First-principles data

usovite-type Ba<sub>2</sub>CaCuCr<sub>2</sub>F<sub>14</sub>
functional: r2SCAN+U
remark: the magnetic order is undecided
largest atomic magnetic moment: 2.38 μB
μ_0M_s: 0.22 T
min(E<sub>non</sub>-FM) − E<sub>FM</sub>: -8 meV per magnetic atom

Ni<sub>4</sub>BP [Pmc2<sub>1</sub>, #26]
functional: r2SCAN
magnetization M: 0.00 Bohr magnetons per atom

CoMnS<sub>2</sub> [Pmc2<sub>1</sub>, #26]
functional: r2SCAN+rVV10
calculated band gap: 0.14 eV

K<sub>2</sub>P<sub>4</sub>O<sub>11</sub> [P1, #1]
functional: r2SCAN
mass density: 2.29 g/cm³
cohesive energy (E<sub>coh</sub>): 5.03 eV atom⁻¹